Computed values

Within WC, hexagonal PbSb (No. 191) (on the lattice of SnSb) is found to have a density of states within about 0.2 eV of the Fermi energy of 0.531 states/eV per atom and an average Fermi velocity of 13.48 10⁵ m/s.
Within WC, monoclinic Ba2LaVO6 (No. 12) is found to have an atomic volume of 15 Å3/atom.
Within vdW-DF-cx, hexagonal HfW3C2 (No. 194) (-2% biaxial strain in the (0001) plane) is found to have an atomic volume of 13 Å3/atom.
monoclinic CuScI3Br (No. 8) was studied in PBE+D3(BJ), where its atomic volume equals 31 Å3/atom.
Within PET-MAD-S 1.6 (machine-learned potential), orthorhombic MgZrN2 (No. 46) is found to have a ΔEf of -1.1 eV atom⁻¹.
Within GGA-PBE, a free-standing 2D crystal of GeSe (remark: doubtful) is found to have an electron affinity of 3.3 eV.
monoclinic Sn2Sc2Se5 (No. 8) was studied in PET-OMat-S (machine-learned potential), where its modulus of rigidity (Hill average) equals 21.84 GPa, its polycrystalline Young's modulus (Hill) equals 55.57 GPa, its VRH Poisson's ratio equals 0.272, its polycrystalline longitudinal sound velocity equals 3.741 km s⁻¹, its vt (polycrystal) equals 2.094 km s⁻¹ and its Debye temperature ΘD from the average sound velocity equals 232.0 K.
monoclinic In2GeSiO7 (No. 8) (+0.75% uniaxial strain along [100]) was studied in PBE0@PBE, where its calculated VBM–CBM gap equals 5.0 eV.
Within GGA-PBEsol, orthorhombic SnSi3CGe3 (No. 38) (-1% uniaxial strain along [010]) is found to have an a of 3.662 Å, a cell length b of 8.136 Å, a c of 9.854 Å, a crystal density of 4.897 g/cm3, an average nearest-neighbor distance ⟨dNN⟩ of 2.224 Å and a shortest center-to-vertex distance in the Ge coordination polyhedron of 2.391 Å.
Within rigid-ion Morse (force field), monoclinic Ti3SiO8 (No. 12) (-0.8% biaxial strain in the (001) plane) is found to have an energy difference ΔE with respect to the unstrained lattice of 1.777 meV/atom and an average in-plane normal stress (+ tensile, − compressive) of -3.683 GPa.
Within PBE+D3(BJ), Al2AsP (P-4m2) (+1.5% uniaxial strain along [001]) is found to have an atomic volume of 22 Å3/atom.
Within r2SCAN+rVV10, trigonal Ga2NAs (No. 156) (remark: doubtful: it includes the strain energy of another functional's geometry) is found to have a ΔEf of -0.2 eV atom⁻¹.